GeNb<sub>2</sub>O<sub>6</sub> [C2/c], substitutional Hf impurity at the Nb site (HfNb) | the study of a defect (r²SCAN, along one configuration coordinate) | width of the defect's emission band at half its height, at 300 K: 0.59 eV | defect's Huang-Rhys factor: 14.6